DFT results

Ca3Zr2HfO9 in P-3m1
functional: DFT (PBE)
electron effective mass: 0.60 m_e

InGaAlSb3 in Imm2
functional: DFT (LDA)
remark: doubtful: the gap is so narrow that the bands may be inverted
electron effective mass: 0.03 m_e

Ba1 O6 Sr1 Zr2 in Amm2, initial space group Amm2
functional: DFT (PBE)
electron effective mass: 0.53 m_e

YSc2InN4 in P4mm
functional: revPBE
electron effective mass: 0.29 m_e

Al2 Ga1 In1 O6 in Cm, under biaxial strain of +4.5% in the (100) plane
functional: revPBE
electron effective mass: 0.29 m_e

Ca1 Mg2 Sb2 in P-3m1
functional: r2SCAN+D4
electron effective mass: 0.31 m_e

Al5 Ga1 P6 in Cm
functional: PBE+D3(BJ)
remark: doubtful
electron effective mass: 0.34 m_e

ScInN2 in P4/mmm, -0.75% uniaxial strain along [001]
functional: WC
electron effective mass: 0.12 m_e